When a surface Hf atom (bonded to 6 O, and to N of the adsorbate; 0.8 Å below the adsorbate-free surface's top heavy atom; one of 2 alike) beside intact adsorbed SiH2(NHtBu)2 on clean monoclinic HfO2(-111) slab (adsorbed at a surface density of 0.76 × 10¹⁴ per cm²) is calculated with r2SCAN ΔSCF on r2SCAN+rVV10 geometries (remark: its lab check passed, but had no case like this; at best metastable, as a reacted form is lower; less sure for a transition metal in a compound), the Hf 4f7/2 CLS relative to the substrate component is -0.04 eV, the initial-state part of BE(Hf 4f7/2) − BE(substrate Hf 4f7/2) is -0.08 eV and the final-state term of ΔE_B(Hf 4f7/2) relative to the substrate peak is 0.04 eV.